First-principles data

Task: estimate the Boltzmann equation in r2SCAN result for Ti₂LuNaO₆ [Pmn2₁].
Answer: r2SCAN BTE coherent share of κ_lat at 300 K 25.76 %, highest-to-lowest directional ratio of lattice thermal conductivity κ_l at 300 K obtained by solving the BTE with r2SCAN force constants 1.18, smallest principal value of the lattice thermal conductivity tensor at 300 K from the Boltzmann transport equation with r²SCAN 3.22 W m⁻¹ K⁻¹, mean relative phonon linewidth at 300 K (BTE, r2SCAN) 3.51 % and κ_l,avg at T = 300 K (r²SCAN) 3.5 W m⁻¹ K⁻¹

Task: estimate the an optimally tuned hybrid (PBE-based) result for CsTh₂P₃O₁₂ [C2/c].
Answer: tuned SR EXX fraction 34.4 % and Wannier spread Ω of the orbital used for tuning 0.90 Å²

Task: estimate the an independent-particle absorption spectrum (r2SCAN, shifted to HSE06's gap) result for ordered CuGa₀.₅Al₀.₅Te₂ [I4̄] (gap: HSE06, wavelength: 1550, thickness: 500).
Answer: calculated optical absorption edge minus bandgap 0.22 eV, refractive index n (λ = 1550 nm) 3.02 and double refraction for 1550 nm light 0.010

Q: What does r²SCAN give for Ni₉TaSb₂ [P4/mmm] (remark: the magnetic order is undecided)?
A: The largest atomic magnetic moment is 0.38 Bohr magnetons, the saturation magnetic polarisation J_s is 0.00 T, the spin polarization ratio at the Fermi energy (absolute value) is 0.00 % and the energy gain of the FM state over the most stable alternative spin configuration is 0.0 meV per magnetic atom.

Task: estimate the DD-r2SCANH with spin-orbit coupling result for MgK₆Te₄ [P6₃mc].
Answer: DD-r²SCANH E_g(min. direct) − E_g(fundamental) 0.00 eV

Task: estimate the r2SCAN+rVV10 result for a (101̄0)-oriented surface of ordered Mg₀.₅Hg₀.₅Se₀.₅S₀.₅ [P3m1].
Answer: surface energy γ 0.4 J/m^2

Q: What does r2SCAN+U give for double perovskite MoNiBa₂O₆?
A: The mean sound velocity (Debye average) is 3.77 km/s, the longitudinal sound velocity along the fastest direction is 6.33 km/s, the minimum sound velocity over all directions is 2.97 km/s, the characteristic acoustic impedance of the polycrystalline material is 40.4 MRayl and the κ_min (Cahill, 300 K) is 1.10 W m⁻¹ K⁻¹.

Task: estimate the r²SCAN result for MgCu₂SiSe₂S₂ [Pmn2₁].
Answer: ΔH_f -0.7 eV atom⁻¹

Q: What does r²SCAN give for YPdGa2 [Cmcm]?
A: The shear modulus of elasticity is 56 GPa and the Young's modulus (Y) is 143 GPa.

Task: estimate the r²SCAN result for CaZnBi2 [P4/nmm].
Answer: ΔH_f -0.5 eV atom⁻¹

Task: estimate the HSE result for ordered ZnSe₀.₇₅S₀.₂₅ [P4̄3m].
Answer: magnetic moment 0.0 μ_B/atom

Q: What does rev-vdW-DF2 give for WNbSe₄ [Pmmn]?
A: The density is 7.73 g cm⁻³, the formation energy with respect to competing phases is 11 meV per atom and the density of states at the Fermi level is 0.49 per eV per atom.

Q: What does DD-RSH-CAM with spin-orbit coupling give for n = 2 Ruddlesden–Popper Ti₂Sr₃O₇?
A: The calculated DD-RSH-CAM minimum direct gap minus fundamental gap is 0.32 eV.

Task: estimate the Boltzmann equation in the hybrid HSE06 result for V₃GaO₈ [Cm].
Answer: ratio of coherences' conductivity κ_C to total lattice thermal conductivity at 300 K (Boltzmann equation, HSE06) 11.26 % and HSE06 average phonon linewidth-to-frequency ratio at 300 K 2.8 %

Task: estimate the r²SCAN result for hexagonal dysprosium indate.
Answer: electronic dielectric constant 4.08

Task: estimate the HSE result for ordered Sr₀.₂₅Ca₀.₇₅O [Cmmm].
Answer: calculated direct band gap 5.09 eV, density 3.86 g cm⁻³ and formation energy with respect to competing phases 27 meV per atom

Q: What does HSE give for sulvanite NbCu₃Te₄?
A: The calculated direct band gap is 2.04 eV.

Q: What does r²SCAN give for a (0001)-oriented surface of Zr₂BSb [P6₃/mmc]?
A: The work function Φ is 4.9 eV.

Q: What does r2SCAN with independent particles and HSE06's gap give for sulvanite-type copper tantalum sulfide [P4̄3m]?
A: The Abbe value is 12.0, the difference in optical absorption threshold between polarizations is 0.00 eV and the electronic contribution to the relative permittivity at the independent-particle level is 5.79.

Task: estimate the Boltzmann equation in r2SCAN result for Mo₂Bi₃SbO₁₂ [P1].
Answer: r2SCAN BTE coherent share of κ_lat at 300 K 36.23 %, highest-to-lowest directional ratio of lattice thermal conductivity κ_l at 300 K obtained by solving the BTE with r2SCAN force constants 1.64, smallest principal value of the lattice thermal conductivity tensor at 300 K from the Boltzmann transport equation with r²SCAN 1.07 W m⁻¹ K⁻¹, mean relative phonon linewidth at 300 K (BTE, r2SCAN) 4.71 % and κ_l,avg (300 K, phonon BTE, r2SCAN) 1.48 W m⁻¹ K⁻¹

Q: What does r²SCAN give for a (010)-oriented surface of ScNbO₄ (scandium niobate) [Cmcm]?
A: The ionisation energy is 7.3 eV.

Task: estimate the r²SCAN result for Zr₈C₃N₄ [R3̄m].
Answer: ΔH_f -1.5 eV atom⁻¹

Q: What does phonons at Γ and the response to a field (r2SCAN) give for RbF·H₂O [Pnma]?
A: The zero-frequency dielectric constant ε(0) given to AMSET is 5.6 and the effective phonon energy for polar optical scattering is 29 meV.

Q: What does r²SCAN give for Sr7Sn(BO3)6 [R-3]?
A: The ε_elec from r2SCAN is 2.97.

Q: What does HSE give for GaSbO₃ [Pcca]?
A: The ΔH_f is -1.6 eV atom⁻¹.

Task: estimate the r²SCAN result for Ba4LaO(BO3)3 [Cm].
Answer: shear modulus of elasticity 17 GPa and Young's modulus (Y) 47 GPa

Q: What does r²SCAN give for Nb5Si2As [I4/mcm]?
A: The ΔH_f is -0.7 eV atom⁻¹.

Task: estimate the r²SCAN result for Ni₂Zr₂P₃ [C2/m].
Answer: density 6.19 g cm⁻³, formation energy with respect to competing phases 30 meV per atom, cohesive energy 5.54 eV atom⁻¹ and density of states at the Fermi level 0.36 per eV per atom

Q: What does r²SCAN give for the (11-22) surface of C14 TiZn2 [P63/mmc]?
A: The work function Φ is 4.2 eV.

Task: estimate the r²SCAN result for HgLa₂S₄ [I4̄2d].
Answer: V/N 29 Å^3/atom

Task: estimate the r²SCAN result for a (310)-oriented surface of AuSi [Cmcm].
Answer: work function Φ 4.6 eV

Task: estimate the HSEsol result for ordered AlSb₀.₅As₀.₅ [P4̄m2].
Answer: magnetic moment 0.0 μ_B/atom